Simulation summary

| Formula | Symmetry | Theory | Result |
|---|---|---|---|
| LiAlSi2O6 | P21/c | r²SCAN | magnitude of the Al quadrupole coupling constant 1.78 MHz; position of the highest-frequency peak in the aluminum NQR spectrum 0.495 MHz |
| Ba2LaAlTe5 | Cmc21 | r2SCAN + spin-orbit coupling | Eg (r2SCAN+SOC) 1.16 eV |
| Sr3Zn2In | Cmmm | r²SCAN | ρλ product along the least favorable axis 17.8 ×10⁻¹⁶ Ω m² |
| AgGeSbO5 | C2/c | r²SCAN | Sb 5s orbital occupancy per atom 0.7; Sb 5s-band center vs. VBM (occupied states) -9.84 eV; Sb 5p orbital occupancy per atom 1.1; Sb 5p-band center vs. VBM (occupied states) -6.41 eV; O 2p orbital occupancy per atom 5.1; O 2p-band center vs. VBM (occupied states) -3.93 eV |
| Sm3Zn11 | Immm | r²SCAN | Sm 5d orbital occupancy per atom 3.1; centroid of the occupied Sm 5d PDOS (EF = 0) -2.08 eV; Zn 3d orbital occupancy per atom 10; centroid of the occupied Zn 3d PDOS (EF = 0) -7.45 eV |
| Fe2O(BO3) | Pmc21 | r2SCAN+U | me*[100] 3.3 m₀ |
| ScNbGe | P4/nmm | r²SCAN | B0 120 GPa |
| AlTi2VO6 | P1 | r2SCAN+U | O 2p orbital occupancy per atom 5.0; O 2p-band center vs. VBM (occupied states) -5.36 eV |